Computed values

We ran PBEsol on Al substituting for Ni at the (111) twin boundary in MnP-type NiSi (0.88 solute atoms per nm²) (remark: not checked against measurements) and found that its energy of segregation from the same kind of site in bulk NiSi to the most stable site (negative if bound) is -1.40 eV.